According to r2SCAN on HSE06 geometries, C on B's site next to a vacancy of N in h-BN (P63/mmc) (at the measured lattice, charge +1, spin 1/2, about C2v symmetry, nucleus: B with 3 N at 1.42 to 1.44 Å, 4.59 Å from the atom with the most spin) has a nuclear quadrupole coupling constant of ¹¹B of 3.93 MHz and a net spin within the atom's Voronoi cell of 0.001 electrons.
At the PBEsol ΔSCF on r2SCAN+rVV10 geometries level, a surface Ti atom (bonded to 2 F and 4 O, and to O of the adsorbate; 1.5 Å below the adsorbate-free surface's top heavy atom) beside intact adsorbed acetic acid on fluorinated anatase TiO2(101), with 5.2 terminal F and 5.2 bridging F per nm² (coverage 0.86 per nm²) (remark: its lab check passed, but had no case like this; less sure for a transition metal in a compound) shows a Ti 2p3/2 chemical shift referenced to the substrate's own Ti 2p3/2 line of 0.76 eV.